formula & symmetry & system & experiment & functional & remark & result \\
\hline
Cu with 0.09% Ta, 200 nm grains and Σ5(100) twist boundaries & - & - & - & PBE activation and segregation energies in a Korhonen-type stress, solute and void model & - & log₁₀(τ/h) 4.51 \\
Al2TeO6 & P42/mnm & - & - & r²SCAN+rVV10 & - & calculated E$_{gap}$ 3.1 eV \\
triclinic AlGe$_3$NaO$_8$ & P1, no. 1 & - & - & r²SCAN & - & heat of formation -2.1 eV atom⁻¹ \\
MoSi2 & Fddd & - & MoSi2 (C11, tetragonal, I4/mmm): density = 6.24 g/cm³ (X-ray) & r²SCAN & - & density 6.33 g/cm3; ΔE vs. competing phases 87 meV/atom; cohesive energy E$_c$ 5.37 eV atom⁻¹; DOS at E$_F$ 0.11 per eV per atom \\
Hg2TiO4 & Fddd & (001) surface & - & r²SCAN+rVV10 & - & semilocal ionization energy 6.84 eV; χ (semilocal DFT) 4.57 eV \\
lithium-doped SnO with a dopant concentration of 10^15.8 cm⁻³, annealed at 275 °C after growth at 400 °C, an anion share of 1 and a hydrogen partial pressure of 10^−2.5 bar & - & - & - & VASP (PBEsol) & hydrogen from H2 or its compound with the anion, whichever gives it the lower chemical potential & decimal logarithm of the hole number density per cubic centimetre 19.35; acceptor ionization energy E$_A$ 0.0606 eV; log10 concentration at the solubility limit (at./cm³) 18.94; supersaturation Δμ -0.441 eV \\
monoclinic InNa$_3$O$_8$V$_2$ & C2/m, no. 12 & - & - & r²SCAN & - & magnetic moment per atom 0.0 Bohr magnetons per atom \\
W–4Os strained −1% glide, +1% normal & - & - & - & PBE in a virtual crystal & - & modulus of elasticity in shear 155 GPa; (C_11 − C_12)/2 162 GPa; Peierls-Nabarro (P-N) stress τ$_{PN}$ 0.899 GPa \\